Computed values

Si(100)-(2×1):H with one H per dimer atom, reaction SnCl4 → SnCl3* + Cl* (opening one of the surface's Si-Si bonds), supercell area of 1.18 nm²; r2SCAN+rVV10 (remark: other bonds change too); length of the new Sn-Si bond in the product 2.57 Å; length of the new Cl-Si bond in the product 2.08 Å